Calculated properties

Crystal  Symmetry  System  Functional  Remark  Result  measured
La3ZrAs5  P63/mcm  -  r2SCAN  -  mean atomic volume 24.3 A^3/atom  -
orthorhombic LuBiSe3  No. 36  -  vdW-DF3-opt2  -  mean atomic volume 27.6 A^3/atom  -
RbYbI3  Pnma  -  PBE  -  theoretical band gap Eg 0.80 eV  -
orthorhombic Rb4LiTlO4  No. 23  -  HSE06  -  theoretical smallest valence-to-conduction band separation at the same k-point 3.02 eV  -
orthorhombic NaTcO(AsO4)  No. 33  -  r2SCAN  -  theoretical density 4.06 g/cm3; E_hull (compound itself excluded from the hull) 31 meV per atom; E_coh 4.69 eV/atom  -
orthorhombic CoNiSi  No. 62  -  r2SCAN  the magnetic order is undecided  magnetic moment per atom 0.00 μB/atom  -
monoclinic MgNiS4  No. 14  -  r2SCAN  -  heat of formation -0.72 eV/atom  -
O3-NaCrO2  No. 166  double counting: following, kelvin: 600  PBEsol+DMFT at 600 K, paramagnetic  -  DMFT band gap in the paramagnetic phase 2.8 eV; largest dynamically screened local magnetic moment along a single axis in the paramagnetic phase (DMFT) 2.9 μB; maximum root-mean-square z component of the instantaneous local moment in DMFT 3.06 μB  -
rhombohedral Cs3Pb3Bi  No. 161  -  r2SCAN  -  theoretical density 5.57 g/cm3; E_hull (compound itself excluded from the hull) 42 meV per atom; E_coh 2.22 eV/atom  -
Ba5Lu2Hf5O18  P3  -  HSE06  -  mean atomic volume 14.4 A^3/atom  -
rhombohedral K4NaAs2  No. 166  -  r2SCAN+rVV10  -  mean atomic volume 40.4 A^3/atom  -
hexagonal CaMn2Ni3  No. 191  -  r2SCAN  -  theoretical density 5.97 g/cm3; E_coh 3.89 eV/atom; N(EF) 0.289 per eV per atom  -
orthorhombic Pb2InO3Br  No. 17  -  r2SCAN+rVV10  -  mean atomic volume 19.0 A^3/atom  -
CaV2As2  I4/mmm  -  r2SCAN  -  theoretical density 5.26 g/cm3; E_hull (compound itself excluded from the hull) 82 meV per atom; E_coh 4.22 eV/atom; N(EF) 0.54 per eV per atom  -
huntite-type YGa3(BO3)4  R32  -  HSE06  -  mean atomic volume 9.6 A^3/atom  -
trigonal Ca2MgSi6  No. 164  -  r2SCAN  -  theoretical density 2.42 g/cm3; E_coh 3.98 eV/atom; N(EF) 0.185 per eV per atom  -
chalcopyrite AgInSe2  -  -  PBE  -  theoretical density 5.46 g/cm3; E_hull (compound itself excluded from the hull) -46 meV per atom; E_coh 2.94 eV/atom; N(EF) 0.00 per eV per atom  density 5.81 g/cm³ (chalcopyrite, X-ray), cohesive energy 3.122 eV per atom (heat of atomization)
orthorhombic CsSnBr3  Pnma  -  HSEsol  -  theoretical smallest valence-to-conduction band separation at the same k-point 1.04 eV; theoretical band gap including spin-orbit coupling 0.73 eV; theoretical density 4.32 g/cm3; E_hull (compound itself excluded from the hull) -8 meV per atom  -
hexagonal CoBeB  No. 189  -  r2SCAN  -  mean atomic volume 7.5 A^3/atom  -
Pb3O2(SO4)  P21/m  -  r2SCAN+rVV10  -  theoretical density 7.77 g/cm3; E_hull (compound itself excluded from the hull) 4 meV per atom; E_coh 4.45 eV/atom  density 7.63 g/cm³ (β, monoclinic, calculated from X-ray cell)
monoclinic ReOCl3  No. 10  -  r2SCAN  -  theoretical density 4.58 g/cm3; E_hull (compound itself excluded from the hull) 124 meV per atom; E_coh 3.82 eV/atom  -
HfTiN2Cl2  P21/m  -  HSE06  -  theoretical smallest valence-to-conduction band separation at the same k-point 2.89 eV  -
triclinic K2Mo4O13  -  -  DD-r2SCANH with spin-orbit coupling  -  theoretical band gap Eg 5.99 eV  -
KBiTi2O6  Amm2  no spin  r2SCAN  -  mean atomic volume 12.3 A^3/atom  -
tetragonal Bi2O2Te  No. 139  -  HSE06  -  theoretical smallest valence-to-conduction band separation at the same k-point 1.72 eV  -
LuNi2Ge2  I4/mmm  -  r2SCAN  -  magnetic moment per atom 0.00 μB/atom  -
monoclinic In(OH)F2  No. 9  -  HSE06  -  theoretical smallest valence-to-conduction band separation at the same k-point 4.88 eV  -
tetragonal Ba7Hf2O11  No. 139  -  r2SCAN  -  heat of formation -3.21 eV/atom  -
orthorhombic LiNiIr2  No. 44  -  r2SCAN  -  mean atomic volume 12.7 A^3/atom  -
orthorhombic CsAg2F7  No. 26  -  r2SCAN  -  theoretical density 4.45 g/cm3; E_hull (compound itself excluded from the hull) 19 meV per atom; E_coh 2.87 eV/atom  -
Li2SrTiO4  I-42m  -  r2SCANh  -  heat of formation -2.94 eV/atom  -
rhombohedral Rb2HgF4  No. 160  -  HSE06  -  magnetic moment per atom 0.00 μB/atom  -